According to LC-ωPBE+SOC, ordered In0.25Al0.625Ga0.125Te0.5S0.5 (space group #8) has a calculated bandgap of 4.31 eV.
At the r²SCAN level, TaAg2Cu intermetallic (space group #123) shows a calculated bandgap of 0.00 eV.
According to HSE, the (110) surface of NiB (space group I41/amd) (4.1 Å film) has a calculated bandgap of 0.00 eV. Experimentally, bulk NiB (Cmcm) has a band gap of 0 eV (metallic, no gap).
According to rev-vdW-DF2, a (110) slab of ZrNbRu2 intermetallic (space group #225) (9.0 Å thick film) has a calculated bandgap of 0.00 eV.
At the BLYP level, SrMg4 intermetallic (space group #87) shows a calculated bandgap of 0.00 eV.
According to HSE, a (11-20) slab of cesium zinc arsenide (Cs4ZnAs2) (space group #166) (9.2 Å thick film) has a calculated bandgap of 0.78 eV.
According to HSE, the (10-10) surface of Ni6Cu3Sn2Sb (space group P-3m1) (10.8 Å film) has a calculated bandgap of 0.00 eV.
According to HSE, Y4ZnC2Bi (space group #187) has a calculated bandgap of 0.00 eV.
According to HSE, the (110) surface of HfTi3Si4 (space group Pmc21) (8.3 Å film) has a calculated bandgap of 0.00 eV.
At the GGA-PBEsol level, a (11-20) slab of Rb3OI (space group #194) (15.4 Å thick film) shows a calculated bandgap of 0.77 eV.
At the GGA-PBEsol level, a (001) slab of YbAuIn2 intermetallic (space group #63) (3.8 Å thick film) shows a calculated bandgap of 0.00 eV.
According to HSE, MgCd2Se3 (space group Imm2) has a calculated bandgap of 2.13 eV.